- Sr₂TiRuO₆ (I4/m): DFT (PBEsol) (remark: doubtful: the cells may be in different spin or electronic states, so their differences needn't come from the stated change) DOS within ~0.2 eV of E_F 0.547 states/eV per atom
- Ti2VCu3 (P3m1), at 6 GPa: AM05 DOS within ~0.2 eV of E_F 0.876 states/eV per atom
- Bi₂GaTlO₆ (P-6m2): DFT (PBEsol) calculated energy gap 1.19 eV
- SrFeCO₂ (P4/mmm), FM: DFT (PBE) DOS within ~0.4 eV of E_F 0.423 states/eV per atom, spin polarisation in the vicinity of the Fermi level -21.35 %, shear modulus (VRH average) 56.73 GPa, isotropic Young's modulus in the Voigt–Reuss–Hill (VRH) scheme 147.7 GPa, C11 177.8 GPa, C12 103.1 GPa
- LiTiTe₂ (P-3m1): revTPSS magnetic moment 0.21 μB per atom
- GaI₃, freestanding sheet: DFT (PBE) electron affinity 4.78 eV
- ThSi (P6₃/mmc), starting prototype: NiAs: DFT (PBEsol) DOS within ~0.2 eV of E_F 0.881 states/eV per atom, average band velocity magnitude at E_F 3.731 10⁵ m/s, shear modulus (VRH average) 25.61 GPa, isotropic Young's modulus in the Voigt–Reuss–Hill (VRH) scheme 69.29 GPa, energy relative to the Pnma phase 406.9 meV per atom, polycrystalline Poisson's ratio ν (Hill average) 0.353
- Bi₂InSbTe₆, freestanding sheet, isotropic in-plane strain of +2%: HSE06 hybrid DFT (remark: doubtful) valence band maximum below the vacuum level 5.58 eV
- CdZn₅S₆ (P3m1), ε_biax = +1.5% in the (0001) plane: DFT (PBEsol) unit-cell parameter a 3.885 angstrom, c 18.80 angstrom, density ρ 4.270 g/cc, mean nearest-neighbour distance 2.341 angstrom, minimum distance from Zn to its nearest neighbors 2.318 angstrom, maximum first-shell bond length around zinc 2.358 angstrom
- Zn₆WO₈ (Fm-3m): DFT-LDA volume per atom 10.4 Å³/atom
- PbSi₂CGe₂ (Imm2): DFT-LDA DOS within ~0.2 eV of E_F 0.031 states/eV per atom, shear modulus (VRH average) 64.70 GPa, isotropic Young's modulus in the Voigt–Reuss–Hill (VRH) scheme 157.2 GPa, polycrystalline Poisson's ratio ν (Hill average) 0.215, polycrystalline longitudinal sound velocity 5.378 km s⁻¹, transverse sound velocity v_t of the polycrystalline aggregate 3.241 km s⁻¹
- Sc₃Al₂N₅ (R-3m), ε_biax = -4.5% in the (0001) plane: revTPSS calculated energy gap 0.18 eV